Task: estimate the r2SCAN result for LaIrZnAl in #160.
Answer: iridium electric field gradient (V_zz) 34.1 ×10²¹ V/m² and Ir-site field-gradient asymmetry parameter 0.00